Crystal	Space group	System	Theory	Result
LiZrGa2	Fm-3m	-	GGA-PBEsol	net spin moment 0.00 Bohr magnetons per atom
LiIn2PS2	I-4m2	start: r²SCAN	G0W0 from r2SCAN	G0W0-corrected r2SCAN minimum direct band gap 2.48 eV; r2SCAN-based G0W0 direct–fundamental gap difference 0.00 eV
rocksalt BaPo	-	-	r2SCAN+rVV10	net spin moment 0.00 Bohr magnetons per atom
HgK$_{6}$Se$_{4}$	#186	-	r2SCAN+rVV10, harmonic	highest phonon frequency calculated with r2SCAN 190 cm-1; r2SCAN imaginary soft-mode frequency (most negative value, 0 if none) 0 cm-1; lowest zone-center optical phonon frequency from r2SCAN (imaginary modes shown as negative) 41 cm-1; average vibrational frequency of K (r2SCAN) 111 cm-1; square root of the one-axis MSD of potassium atoms at 0 K calculated with the r²SCAN functional 0.0679 Å; mean force constant ⟨F⟩ of potassium calculated with r²SCAN including van der Waals interactions 31 N/m